Calculated properties

Q: What does transition-state theory on rev-vdW-DF2//r2SCAN+rVV10 give for the reaction O-H* + MoO2Cl2 → O-MoO2Cl* + HCl at a full inhibitor layer of 3-hexyne (bound by hexyne + H* → C6H11*; 2.7 per nm²) on amorphous TiO2 with 4.1 OH per nm² (1.46 nm² cell, gas at 10 Pa) (remark: not checked against measurements; an unconfirmed saddle; one patch of a glass that a learned potential made; with estimated vibrations)?
A: The Arrhenius activation energy at 400 °C, relative to the adsorbed state is 0.25 eV, the log10 of the rate constant from the adsorbed state in s⁻¹ at 400 °C is 11.4, the log10 of the rate constant of the reverse reaction in s⁻¹ at 400 °C is 13.1 and the log10 of the reaction probability at 400 °C is -2.6.

Q: What does r2SCAN+rVV10 give for the reaction Hf-O + HCl → Hf-Cl + H-O of one molecule with one Hf-O bond in amorphous HfO2 network (one typical site: 2.12 Å bond, attacked Hf with 7 O neighbors, leaving O with 4 Hf neighbors, angles to the bond 97°, 103° and 104°) (remark: this method missed its lab check on reaction energies; a learned potential made the glass; other bonds change too; the search is unsure in glasses with a metal; the molecule falls apart with no barrier; the attacked bond doesn't fully break; includes a lasting rearrangement of the glass)?
A: The reaction energy relative to the gas-phase molecule and the pristine glass (negative = exothermic) is 1.85 eV.

Task: estimate the ωB97M-V//r2SCAN+rVV10 result for RuO4 adsorbed on a full inhibitor layer of HCOOH (bound by HCOOH + OH* → CHO2* + H2O; 1.4 per nm²), less one molecule per cell, on methylated amorphous SiO2 (a model of SiOCH), with 2.8 Si-CH3 and 1.4 OH per nm² (1.45 nm² cell) (remark: not checked against measurements; one patch of a glass that a learned potential made; the slab may have a lower form).
Answer: E_ads of the molecule (negative = bound) -0.56 eV

Q: What does HSE06-D3(BJ)//r2SCAN+rVV10 with a ωB97M-V cluster correction give for the reaction H* + H* → H2(g) (recombinative desorption) at the two atoms of one dimer (Si-H and Si-H) on H-terminated Si0.25Ge0.75(001)-(2×1), pseudomorphically strained to Si (−3.0%) (lateral cell area of 2.36 nm²) (remark: r2SCAN+rVV10 missed its lab check on barriers; one random arrangement of the alloy)?
A: The forward activation energy is 2.87 eV and the reverse barrier from the adsorbed products is 0.69 eV.

Q: What does LAK on r2SCAN geometries give for an O atom (bonded to 2 Ga and 2 Zn; 3.97 Å from the defect) at interstitial H (charge -1; as a hydroxyl; nearest metals Zn at 2.5 Å, Ga at 2.6 Å, Ga at 2.6 Å, Zn at 2.7 Å and In at 3.0 Å) in amorphous form of InGaZnO4 (remark: such values missed their lab check; a learned potential made the glass; it may ionize in a larger cell; metals trap two of the electrons, and in HSE06 such forms are almost never as stable as charge +1; includes a lasting rearrangement of the glass)?
A: The ¹⁷O C_Q is -2.49 MHz.

Task: estimate the rev-vdW-DF2//r2SCAN+rVV10 result for the hydroxylated bixbyite Y2O3(111) surface bearing 3.1 bridging OH/nm², after 1.0 OH/nm² were substituted by Cl (A = 1.94 nm² per surface cell).
Answer: vacuum level shift relative to the unmodified surface, referenced to the electrostatic potential deep in the slab 0.66 eV

Q: What does HSE06-D3(BJ)//r2SCAN+rVV10 give for the reaction In(CH3)3(g) + H* → In(CH3)2* + CH4(g) (exchange with a surface group; the molecule's C atom bonds to the surface group's H atom, and the rest of the molecule stays on the surface) at a surface N atom on H-terminated GaN(000-1) (3/4 ML H, 1.05 nm² supercell) (remark: not checked against measurements)?
A: The energy barrier measured from the adsorbed state is 1.45 eV, the ETS relative to separated reactants is -0.53 eV and the reverse barrier from the adsorbed products is 1.10 eV.

Task: estimate the DFT-r2SCAN result for an O atom (bonded to 3 In and 1 Zn; 3.32 Å from the defect) at an O vacancy (charge +2; the missing O was bonded to 2 In, 1 Ga and 1 Zn; nearest metals Zn at 2.0 Å, In at 2.2 Å, Ga at 2.3 Å, In at 2.6 Å and Zn at 3.1 Å) in a-InGaZnO (In:Ga:Zn = 4:2:3) (remark: such values missed their lab check; a learned potential made the glass).
Answer: ¹⁷O C_Q 3.64 MHz and asymmetry parameter η of the electric field gradient tensor 0.87

Task: estimate the r2SCAN+rVV10 result for a Cl atom (in Cl3H2NTa; bonded to Ta; one of 3 alike) of the adsorbed product of the step N-TaCl4* + NH3 → N-TaCl3(NH2)* + HCl (earlier: TaCl5 binds at N-H and loses Cl as HCl) on (0001)-oriented β-Si3N4 with surface concentrations of 6.0 × 10¹⁴ NH2/cm² and 6.0 × 10¹⁴ NH/cm² (surface concentration Γ = 0.67 nm⁻²) (remark: the product may have lower forms).
Answer: Cl-Ta bond distance 2.38 Å and vertical offset Δz from the highest non-H atom of the pre-adsorption surface 2.4 Å

Task: estimate the a mean-field microkinetic model on r2SCAN+rVV10//rev-vdW-DF2 (worse than guessing on published processes) result for thermal ALD of Ni2Si on Ni-terminated δ-Ni2Si(100) (axes b < a < c) from Ni(iPr-dad)2, then SiH3CH3 (doses: 10 Pa for 2 s then 100 Pa for 10 s, with 5 s purges, iPr-dad: 1,4-diisopropyl-1,4-diazabutadiene) (remark: this model missed its lab check; growth from the precursor alone may be false; the model has no sink for the precursor's carbon, so any that stays limits growth; saturation is unsure, as dense layers rebuild the surface; unlimited, CVD-like growth from an endless supply of gas, off the film's composition, with solid C favoured; the precursor alone deposits more if its residues can form a compound; may be a numerical spike).
Answer: net growth per cycle (GPC) of Ni at 300 °C 2.8 atoms/nm² and net growth per cycle (GPC) of Si at 300 °C 5.6 atoms/nm²

Task: estimate the DD-r2SCAN result for Na_{Ca} in fluorite CaF2 (most stable geometry for each charge state) (remark: not checked against measurements).
Answer: trap level Et − Ev (0/−) 3.23 eV, pressure coefficient of the (0/-1) charge transition level with respect to the valence band edge 6 meV/GPa and pressure coefficient of the depth of the (0/-1) charge transition level below the conduction band edge 65 meV/GPa

Task: estimate the DFT-r2SCAN result for the 11 non-hydroxyl O atoms (those within 4 Å of the defect) at interstitial H (charge +1; as a hydroxyl; nearest metals Zn at 2.6 Å, In at 2.7 Å, Zn at 2.8 Å, In at 2.9 Å and In at 3.2 Å) in a-InZnO (In:Zn = 5:1) (remark: not checked against measurements; a learned potential made the glass; without the cell's charged background, about 0.2 eV higher per unit of positive charge).
Answer: mean initial-state ΔEB(O 1s) relative to the same atoms with no defect 0.12 eV

Q: What does DFT (LDA) give for polar orthorhombic (Pca21) HfO2 with La on 3.12% of the cation sites and F on 1.56% of the anion sites (stress-free, one quasi-random Hf31LaO63F cell) (remark: not checked against measurements)?
A: The B_VRH is 232 GPa and the polycrystalline shear modulus in the Hill approximation is 115 GPa.

Q: What does rev-vdW-DF2//r2SCAN+rVV10 give for the reaction [C6H13S]* + MoO2Cl2 → Cl* + [C6H13S]MoO2Cl at a full inhibitor layer of hexanethiol (bound by HexSH + OH* → C6H13S* + H2O; 4.5 per nm²) on amorphous Al2O3 with 7.2 OH/nm² (slab cell with a surface area of 1.11 nm²) (remark: not checked against measurements; from a constrained structure, not a true saddle; one patch of a glass that a learned potential made; the slab has a lower form)?
A: The ETS relative to the separated reactants is 0.01 eV and the reaction barrier from the adsorbed state is 0.31 eV.

Q: What does rev-vdW-DF2 give for the decomposition of adsorbed Al(acac)I2 to adsorbed Al(acac)I plus one I adatom on the Al/Co termination of CoAl(110) (acac: acetylacetonate) (remark: this method puts whole depositions too far uphill; an adsorbate has partly split; a pose with a barely broken bond is lower)?
A: The energy of reaction with all species adsorbed separately is 0.06 eV.

Task: estimate the HSE06 ΔSCF result for the mean line of the regular Si atoms inside the 4H-SiC in a stack of polar-face SiO2/4H-SiC interface model 2 (remark: one small model of the interface).
Answer: Si 2p binding energy relative to the 4H-SiC valence band maximum, calibrated to one measured line 99.23 eV

Q: What does HSE06 (relaxed in HSE06) give for chlorine substituting for oxygen in amorphous gallium zinc oxide with Ga:Zn = 2:1 (at an O site with original bond lengths of 1.84 and 1.88 Å (Ga–O) and 1.96 Å (Zn–O)) (remark: a learned potential made the glass; not checked against measurements; one site in one model)?
A: The reaction energy for filling the oxygen vacancy with ½Cl2 (charge state 0 → +1, Fermi level at the CBM, negative if favorable) is -1.41 eV and the reaction energy for filling the oxygen vacancy with ½Cl2 (charge state +2 → +1, Fermi level at the CBM, negative if favorable) is -2.66 eV.

Task: estimate the ωB97M-V/SMD//B3LYP-D4 result for the fifth transition state in the aqueous cleavage of the Si-N bond of SiF3-N(SiH3)2 (a cluster model of silicon nitride) by HCl (3 further explicit waters, etchant at 1 mol/L, its parts already together, associative path; at this point: Si-N breaks).
Answer: WBI of the Si–N bond to the leaving group 0.12, IAO partial charge of the central Si 1.86 e and partial charge on the leaving nitrogen from intrinsic atomic orbital analysis -1.15 e

Q: What does ωB97X-D3(BJ) give for gaseous SeO2Cl (name: chlorodioxoselenium)?
A: The center-to-ligand Se-O separation is 1.607 Å, the Se-Cl internuclear distance is 2.176 Å, the minimum bond angle θ(Cl–Se–O) is 106 °, the largest Cl–Se–O bond angle is 107 ° and the O–Se–O interatomic angle is 118 °.

Q: What does DFT-r2SCAN give for the B_{C}–V_{Si} center in 4H-SiC (4H polytype, charge -3, on the Si site with 4 C at 1.88 to 1.89 Å and the C site with 4 Si at 1.88 to 1.90 Å, atom: B with 3 Si at 1.93 to 1.95 Å, part of the defect)?
A: The ground-state Bader charge of B is -1.76 e.

Task: estimate the optB88-vdW//r2SCAN+rVV10 result for a full inhibitor layer of methanethiol (bound by MeSH → CH3S* + ½ H2) on bare W(110) (1.48 nm² cell, 8.1 molecules per nm²) (remark: r2SCAN+rVV10 missed its lab check on layers' densities and losses; its electronic state is in doubt).
Answer: mean reaction energy, ΔE_rxn, per molecule -1.84 eV and reaction energy for returning the most weakly bound molecule to the layer -0.82 eV

Task: estimate the LDA on r2SCAN geometries result for 1/6[11-2](111) slip in Ag (space group Fm-3m) (stretched by 3% perpendicular to the plane, with the work term for that constant stress included) (remark: not checked against measurements).
Answer: unstable stacking fault energy γ_usf with relaxation only normal to the slip plane 103 mJ/m² and generalised stacking fault energy at complete slip, with relaxation restricted to the normal direction 19.3 mJ/m²

Q: What does scalar-relativistic r2SCAN give for an isolated system of one neutral chlorine atom and one neutral palladium atom (lowest-lying state found, classical elastic scattering, repulsive part of the interaction, vs. relative kinetic energy) (remark: not checked against measurements)?
A: The MTCS at 100 eV is 3.73 Å², the MTCS at 300 eV is 2.35 Å², the MTCS at 1000 eV is 1.27 Å² and the MTCS at 3000 eV is 0.617 Å².

Q: What does PBE0-D3(BJ)//ωB97X-D3(BJ) give for the gas-phase dissociative electron attachment e⁻ + Rh(acac)(C4H6) → Rh(C4H6) + acac⁻ (acac: acetylacetonato, ligand: butadiene) (remark: not checked against measurements)?
A: The reaction threshold energy from thermochemistry at 0 K is 1.60 eV.

Task: estimate the rev-vdW-DF2 result for the elementary step CH2C(CH2)NH* + * → CH2C(CH2)N* + H* on Cu(111).
Answer: breaking N-H bond distance at the TS 1.69 Å, magnitude of the imaginary vibrational wavenumber at the saddle point, slab kept rigid 1188 cm^-1, transition-state net Bader charge of the adsorbate -0.87 e and ZPE(TS) − ZPE(reactant state) -0.20 eV

Task: estimate the ωB97M-V//ωB97X-D3(BJ) result for the O-loss channel forming CrOI2⁻ in DEA to gaseous CrO2I2 (remark: not checked against measurements; unsure, as CCSD(T) disagrees; the double hybrid and the other functionals disagree).
Answer: reaction threshold energy from thermochemistry at 0 K 0.16 eV

Q: What does ωB97M-V//ωB97X-D3(BJ) give for gaseous IrBr(CO) (name: bromo(carbonyl)iridium)?
A: The ground-state 2S + 1 value is 3.

Q: What does r2SCAN-D4//PBE0-D3(BJ) give for the gas-phase reaction Cu(hfac)(thf) → Cu(hfac) + THF (hfac: hexafluoroacetylacetonato, thf: tetrahydrofuran) (remark: this method missed its lab check)?
A: The bond dissociation enthalpy (BDE) at 298 K is 116.2 kJ/mol.

Task: estimate the DFT-r2SCAN result for an O atom (bonded to 1 In and 2 Ga; 3.56 Å from the defect) at an O vacancy (charge 0; the missing O was bonded to 1 In and 2 Ga; nearest metals In at 1.6 Å, Ga at 1.7 Å, Ga at 2.9 Å, In at 3.1 Å and Zn at 3.4 Å) in a-InGaZnO (In:Ga:Zn = 1:2:1) (remark: not checked against measurements; a learned potential made the glass; includes a lasting rearrangement of the glass; with the core hole its sign may differ).
Answer: ΔEB(O 1s, initial state) with respect to the pristine-film O average 0.13 eV and initial-state chemical shift of the O 1s XPS binding energy from the same atom's defect-free value -0.09 eV

Q: What does PBE0-D3(BJ)/SMD//B3LYP-D4 give for the aqueous cleavage of the Sn-O bond of Sn(CH3)(OH)2-OSn(OH)2CH3 (a cluster model of a tin-oxo resist) by F⁻ (3 further explicit waters, etchant at 1 mol/L, a path on which the metal first binds the new group) (remark: this method missed its lab check; the metal has fewer neighbors than in many solids, so may react far more easily than its film; the metal may hold too few waters; ωB97M-V's barriers on metals are below measured ones; forms with a further bridge, which can be much lower, were left out)?
A: The ΔG‡(25 °C, largest rise from reactants or any earlier minimum) is 33.1 kJ/mol and the log10 of the pseudo-first-order Eyring rate constant per bond in s⁻¹ at 25 °C and 1 mol/L etchant is 7.0.

Task: estimate the rev-vdW-DF2 result for SiCl2OCH(CH3)2(a) → SiClOCH(CH3)2(a) + Cl(a) on the Si-terminated (111) face of TiSi2, Strukturbericht C54 (remark: this method missed its lab check).
Answer: transition-state energy relative to the adsorbed reactant 0.39 eV

Q: What does ωB97M-V//ωB97X-D3(BJ) give for gaseous SnF4(CO) (name: carbonyltetrafluorotin) (remark: DFT may falsely share the charge between the ion's pieces)?
A: The energy change on geometry relaxation after vertical ionization of the neutral (cation breaks into loosely associated fragments) is -1.97 eV.